First-principles data

r2SCAN+rVV10 with PBEsol's Born charges and ε∞ run on 8-formula-unit anatase TiO2 cell containing 1 Mg_Ti and 2 F_O, minimum-energy arrangement among those tried, cell and ions relaxed to zero stress, Cm, a ≤ b along the undistorted anatase axes, single-domain state, fixed cell, 0 K (remark: this method missed its lab check) finished: a-axis relative permittivity between −1 and +1 MV/cm = 53.4, induced dipole moment per unit volume along a at 1 MV/cm (stiffer bias polarity) = 4.59 μC cm⁻², capacitive energy density at an a-axis electric field of 1 MV/cm with the stiffer polarity = 2.26 J/cm³, polarization change ΔP along a under 1 MV/cm applied in the dielectrically softer sense = 4.69 μC cm⁻², energy storage density at 1 MV/cm along the a axis, in the softer sense = 2.34 J/cm³